Computed values

Within r2SCAN meta-GGA, the bcc W(001) / 4 atomic planes of rock-salt TiN(001) / bcc W(001) junction (ordered bottom → top, strained ≤2.9%, close-packed directions in parallel) (remark: this method missed its lab check; an idealized interface; it has moments that may be an artifact) is found to have a work of adhesion per unit area of the upper W to the TiN of 5.49 J/m2.
Within ωB97M-V//PBE0-D3(BJ), the gas-phase reaction AlMe2(NH2) → AlMe2 + NH2 (remark: not checked against measurements) is found to have a BDE at 298 K of 467.2 kJ/mol, a reaction free energy at 298 K and 1 bar of 419 kJ/mol, a reaction free energy at 500 K and 1 bar of 386 kJ/mol and a reaction free energy at 700 K and 1 bar of 354 kJ/mol.
an unsupported ultrathin film of alpha-phase Al2O3 (corundum, R-3c) consisting of 6 cation layers parallel to (11-20) (indices for (a, b, c) = (4.8, 4.8, 13.0) Å, 2 H2O(ads) per 36 Å² on each side) was studied in r2SCAN+rVV10 (remark: not checked against measurements), where its surface relaxation of the metal-layer spacing d_1,2 compared with the bulk crystal (first layer outermost, mean of both surfaces) equals 0.7 %, its surface relaxation of the metal-layer spacing d_2,3 compared with the bulk crystal (first layer outermost, mean of both surfaces) equals 0.0 % and its surface relaxation of the metal-layer spacing d_3,4 compared with the bulk crystal (first layer outermost, mean of both surfaces) equals 0.0 %.
Within r2SCAN-D4//ωB97X-D3(BJ), the gas-phase ligand exchange Ru(EtCp)2 + Al(CH3)3 → Ru(EtCp)(CH3) + Al(EtCp)(CH3)2 (remark: not checked against measurements) is found to have a TS enthalpy at 298 K relative to separated reactants (singlet pathway, step 1 of 2) of 126.9 kJ/mol.
Within r2SCAN-D4//PBE0-D3(BJ), the gas-phase reaction In(NEtMe)3 + HF → InF(NEtMe)2 + HNEtMe (remark: not checked against measurements) is found to have a ΔH_rxn at 298 K of -78.4 kJ/mol.
A surface N atom (bonded to 2 H and Si, and to Ga of the adsorbate; 0.9 Å below the adsorbate-free surface's top heavy atom) beside intact adsorbed GaMe3 on a-Si3N4 with 4.3 NH2 sites and 4.3 NH sites per nm² of surface (surface coverage 0.86 nm⁻²) was studied in r2SCAN ΔSCF on r2SCAN+rVV10 geometries (remark: its lab check passed, but had no case like this; one small patch, and a learned potential made the glass; the surface is metastable, as it has a lower form), where its N 1s binding energy (referenced to the vacuum level of the adsorbate-free surface, calibrated to one measured line) equals 403.03 eV, its N 1s core-level shift with respect to the substrate line equals 2.01 eV, its initial-state component of the N 1s binding energy shift with respect to the substrate line equals 1.45 eV and its relaxation contribution to the N 1s chemical shift with respect to the substrate peak equals 0.56 eV.
HF adsorbed on Mo(110) was studied in RPBE//rev-vdW-DF2 (remark: the same calculation in rev-vdW-DF2 missed its lab check on binding energies), where its harmonic Gibbs free energy of adsorption at 10 Pa and 200 °C equals 0.89 eV, its harmonic Gibbs free energy of adsorption at 10 Pa and 300 °C equals 1.08 eV and its harmonic Gibbs free energy of adsorption at 10 Pa and 400 °C equals 1.27 eV.
Within LDA on r2SCAN+rVV10 geometries, the 6-cation-layer unsupported (100) slab of anatase TiO2 (space group I41/amd) (adsorbate-free) (remark: not checked against measurements) is found to have an E_surf (mean of both faces) of 0.88 J/m2 and an absolute electrostatic potential energy difference between the vacuum regions on either side of the slab of 0.00 eV.
the aqueous equilibrium [Sb(OH)6]⁻ + Cl⁻ + H⁺ ⇌ [SbCl(OH)5]⁻ + H2O was studied in r2SCAN-D4/SMD//B3LYP-D4 with 12 explicit outer waters (remark: not checked against measurements, and ωB97M-V/SMD's mean absolute error on binding constants is 1.8 log units), where its log_10 K (25 °C) equals -1.6.
Within RPBE//rev-vdW-DF2, WCl5* + AlH2* → WCl4* + AlH2Cl* on W(110) (remark: this method puts whole depositions too far uphill) is found to have an energy change of the surface reaction, each species adsorbed on its own of -1.07 eV.
Within HSE06 ΔSCF on r2SCAN geometries, an O atom (neighbours Zn at 1.98 Å (which has 4 O), In at 2.19 Å (6 O), In at 2.23 Å (5 O), In at 2.24 Å (6 O); 2.63 Å from the defect) at an O vacancy holding one H (charge +1; as H on metal; the missing O was bonded to 2 In and 2 Zn; nearest metals Zn at 1.9 Å, In at 2.0 Å, In at 2.4 Å, Zn at 2.5 Å and Zn at 3.8 Å) in amorphous InGaZnO4 (remark: not checked against measurements; a learned potential made the glass; without the cell's charged background, about 0.2 eV higher per unit of positive charge) is found to have an E_B(O 1s) − ⟨E_B(O 1s, defect-free film)⟩ of -0.14 eV.
one Ir adatom on 4% biaxially tensile-strained free-standing monolayer 1H-MoS2 with two S vacancies, one on each face, as near as they can be (where the atom settles on the sheet) was studied in r2SCAN+rVV10, where its atoms-in-molecules (AIM) charge on Ir equals -0.70 e, its Hirshfeld spin moment of Ir equals 0.08 μ_B, its N↑ − N↓ equals 1 μ_B and its minimum Ir–Mo distance equals 2.36 angstrom.